First-principles data

| Compound | Space group | Case | Functional | Average distance from each atom to its closest neighbor [Å] | Separation of the film's two opposite outermost atomic planes [Å] | Minimum nearest-neighbour distance [Å] |
|---|---|---|---|---|---|---|
| MgGeO3 | C2/m | (001) surface, 17.2 Å film | PBE | 1.813 | 16.09 | 1.717 |